formula & symmetry & method & calculated band gap [eV] \\
\hline
Zr4CuGe & I422 & r²SCAN & 0.0 \\
hexagonal YGaO3 & P63cm & r2SCANh & 4.6 \\